Computed values

1. NbFe₄Pt₅ intermetallic [P4/mmm], (110) slab, 7.7-Å-thick slab: HSE06 (remark: doubtful) work function Φ 4.63 eV
2. Rb3RhF6 [P-1], neutral Rb interstitial, 30-atom cell: HLE17 net magnetic moment of the simulation cell (spin only) 1.02 Bohr magnetons, maximum local spin moment 0.870 Bohr magnetons
3. Ca₃RhZn₃ intermetallic [P1̄], neutral missing Ca atom (7-fold site), calculated in a cell of 28 atoms: SG4 electronic density of states near the Fermi level (within about 0.4 eV) 0.546 states/eV per atom
4. Ga4AlP3Sb2 [Cm], (010) surface, 6.1 Å film: HSE06 computed minimum direct band gap 1.146 eV
5. AgCu₃Ni₂Sn₂ intermetallic [R3̄m], (112̄0) slab, 6.4-Å-thick slab: r2SCAN surface formation energy 1.11 J/m²
6. AuInBi [C2/m], As substituting for Bi, 1 in 8: PET-OMAD-S (machine-learned potential) substitution energy 0.44 eV
7. Co₅Ni₄ intermetallic [I4/mmm], substitutional Pd on the Co site (next to 8 Co and 4 Ni), on 1 of 15 sublattice sites: PBEsol electronic density of states near the Fermi level (within about 0.4 eV) 1.092 states/eV per atom, spin polarization ratio near the Fermi energy -59.87 %, net magnetic moment of the simulation cell (spin only) 30.64 Bohr magnetons, maximum local spin moment 1.713 Bohr magnetons
8. L12 Fe₃Pd: HSE06 electronic density of states near the Fermi level (within about 0.4 eV) 0.575 states/eV per atom, spin polarization ratio near the Fermi energy -73.47 %, maximum local spin moment 3.226 Bohr magnetons
9. ZrSc3N4 [Pm-3m]: rVV10 electronic density of states near the Fermi level (within about 0.4 eV) 0.154 states/eV per atom
10. WIrNi4 [F-43m]: PBEsol volume per atom 11.5 A^3/atom
11. AgNCO [P21/m], Cd substituting for Ag, 1 in 8: PET-MAD-S 1.6 (machine-learned potential) (remark: doubtful: it includes the strain energy of another functional's geometry) substitution energy -0.51 eV
12. ZrOTe [P4/nmm], nanosheet, 2-layer stack: r2SCAN+D3(BJ) electron band mass 1.02 m_0